Simulation summary

Bi1 O4 Ru1 [C2/c] (gap: HSE06, wavelength: 238, period: 96, width: 29, height: 144) was studied in r2SCAN with the gap of HSE06, with independent particles, where its n_film(238 nm) equals 2.28 and its Im(ñ) of the film at 238 nm equals 0.92.